BeLaSi (No. 109); r2SCAN; net magnetization 0.23 Bohr magnetons per atom
Hg₈PdCo (No. 221); r2SCAN; atomic volume 23.9 Å³/atom
NaLiTe (F-43m); r2SCAN+rVV10; mass per unit volume 3.16 g/cc; E_hull (compound itself excluded from the hull) 70 meV/atom; cohesive energy 2.85 eV/atom
RbAsS₂ (No. 166); r2SCAN; enthalpy of formation -0.57 eV/atom